MoOCl4 adsorbed on bare anatase TiO2(101), coverage 0.86 per nm², reacted: split into MoOCl3 (on O and Ti) and Cl (on Ti), 1 Mo-Cl bond opened by HSE06-D3//r2SCAN+rVV10 (remark: not checked against measurements; other products may be lower) → reactive adsorption energy from the gas (negative if exothermic) -1.98 eV
AlCl3 on mono-F-terminated Si(100)-(2×1), both dimer atoms carrying one F each, coverage 0.85 per nm², reacted: split into AlFCl2 (with F from the surface, on F) and Cl (on Si), 1 Al-Cl bond opened by RPBE-D3//r2SCAN+rVV10 (remark: not checked against measurements; counts from the monomer, though the vapour can be largely dimers; other products may be lower) → reactive adsorption energy from the gas (negative if exothermic) -0.80 eV
ClF3 adsorbed on bare Si0.5Ge0.5(100), with buckled dimers (p(2×2)), coverage 0.82 per nm², reacted: split into Cl (on Ge) and 3 × F (on Si), 3 Cl-F bonds opened by RPBE-D3//r2SCAN+rVV10 (remark: the same calculation in r2SCAN+rVV10 missed its lab check; one random arrangement of the alloy) → reactive adsorption energy from the gas (negative if exothermic) -12.50 eV
HfCl4 on O-capped TiN(111), one full O layer on the next layer's N sites, coverage 1.08 per nm², reacted: split into HfCl3 (on O) and Cl (on Ti), 1 Hf-Cl bond opened by vdW-DF2 (remark: not checked against measurements; an idealized termination; other products may be lower) → reactive adsorption energy from the gas (negative if exothermic) -1.84 eV